First-principles data

Task: estimate the r²SCAN+rVV10 result for tetragonal Ga2AsP(100) [zincblende (110)]/rhombohedral RbNdS2(10-11).
Answer: work of interfacial separation 0.44 J m-2, shortest interatomic distance across the interface 2.36 Å and interface dipole Δ 2.09 eV

Task: estimate the r²SCAN+rVV10 result for the TaN(10−10) (tungsten carbide type)/Ga(010) interface.
Answer: work of separation (WoS) 1.25 J m-2, work of adhesion (capped at twice the metal surface energy) 1.25 J m-2, θc 93 deg and interface spacing 1.96 Å

Task: estimate the r²SCAN+rVV10 result for Ru(0001) on BeO(11−20) (wurtzite structure) (remark: this method failed a lab check: a work of adhesion's change between two substrates).
Answer: work of separation (WoS) 0.92 J m-2, work of adhesion (capped at twice the metal surface energy) 0.92 J m-2 and θc 136 deg

Q: What does r²SCAN+rVV10 give for the rhombohedral trifluoride-type AlF3(01−12)/Ni(001) interface (remark: this method failed a lab check: a work of adhesion's change between two substrates)?
A: The work of separation (WoS) is 0.55 J m-2, the work of adhesion (capped at twice the metal surface energy) is 0.55 J m-2 and the θc is 144 deg.